r2SCAN with HSE06 band edges predicts that AgZn₃GaS₅ (#1) has a p-type limit of EF − EV of 0.70 eV and an n-type pinning energy below the conduction band minimum of 0.91 eV.
r2SCAN+rVV10 with HSE06 band edges predicts that WMoS₄ (#38) (remark: only lower bounds) has a p-type limit of EF − EV of -1.72 eV and an n-type pinning energy below the conduction band minimum of -0.92 eV.
r2SCAN with HSE06 band edges gives stannite Cu₂CdSnSe₄ a p-type limit of EF − EV of 0.18 eV and an n-type pinning energy below the conduction band minimum of -0.05 eV.
r2SCAN with HSE06 band edges predicts that Li₄SeO₅ (#15) (remark: only lower bounds) has a p-type limit of EF − EV of 1.33 eV and an n-type pinning energy below the conduction band minimum of 0.87 eV.